Task: estimate the LDA (VWN) result for NbSSe (R3m).
Answer: N(E) within ~0.2 eV of EF 0.892 states/eV per atom and average vF 2.314 10⁵ m/s

Q: What does GGA-PBE give for CaCu5 (P6/mmm)?
A: The N(E) within ~0.2 eV of EF is 0.423 states/eV per atom.

Task: estimate the optB88-vdW result for ScPd5 (F-43m).
Answer: N(E) within ~0.2 eV of EF 0.816 states/eV per atom

Task: estimate the WC result for CuBiTe2 (R-3m) (at 6 GPa).
Answer: N(E) within ~0.2 eV of EF 0.332 states/eV per atom and average vF 7.713 10⁵ m/s

Task: estimate the PW91 result for Sr2TiTaO6 (P4/mmm).
Answer: N(E) within ~0.2 eV of EF 0.202 states/eV per atom

Task: estimate the r2SCAN meta-GGA result for Ti7V (P-6m2).
Answer: N(E) within ~0.2 eV of EF 1.109 states/eV per atom

Task: estimate the DFT-LDA result for YFe2CoH6 (Amm2) (on the lattice of YV2CoH6).
Answer: N(E) within ~0.2 eV of EF 0.629 states/eV per atom, spin polarization ratio near the Fermi energy -47.59 % and largest on-site spin moment 2.194 Bohr magnetons

Q: What does GGA-PBE give for lithium auride (R-3m)?
A: The N(E) within ~0.2 eV of EF is 0.301 states/eV per atom and the average vF is 9.981 10⁵ m/s.

Q: What does DFT-LDA give for Fe3Ni (Pm-3m) (remark: doubtful)?
A: The N(E) within ~0.2 eV of EF is 1.834 states/eV per atom and the average vF is 2.695 10⁵ m/s.

Task: estimate the GFN1-xTB (tight binding) result for cupric bromide (C2/m) (under biaxial strain of +1.6% in the (001) plane) (remark: doubtful: it relaxed to a cell whose proportions differ from the given one's by over 8%).
Answer: N(E) within ~0.2 eV of EF 1.055 states/eV per atom, average vF 1.866 10⁵ m/s, E_strained − E_unstrained 2.531 meV atom⁻¹ and average in-plane stress (tensile positive) 1.135 GPa

Task: estimate the PBE+D3(BJ) result for 1T-tantalum diselenide (under biaxial strain of -0.75% in the (0001) plane).
Answer: N(E) within ~0.2 eV of EF 0.467 states/eV per atom, average vF 5.971 10⁵ m/s, E_strained − E_unstrained 1.472 meV atom⁻¹ and average in-plane stress (tensile positive) -1.247 GPa

Q: What does PW91 give for TiMoSTe3 (P3m1) (on the lattice of WMoSTe3)?
A: The N(E) within ~0.2 eV of EF is 0.418 states/eV per atom.

Task: estimate the DFT-LDA result for AlSb (P4/mmm) (on the lattice of GaSb).
Answer: N(E) within ~0.2 eV of EF 0.505 states/eV per atom

Task: estimate the GGA-PBEsol result for A15 Ta3Sn.
Answer: N(E) within ~0.2 eV of EF 1.213 states/eV per atom

Task: estimate the WC result for NiZn (R-3m) (initial structure: C2/m).
Answer: N(E) within ~0.2 eV of EF 0.737 states/eV per atom, average vF 4.300 10⁵ m/s and relative energy E_rel vs. the CsCl-type polymorph 132.2 meV atom⁻¹

Q: What does GGA-PBE give for TiTaMo4 (P2/m)?
A: The N(E) within ~0.2 eV of EF is 0.805 states/eV per atom.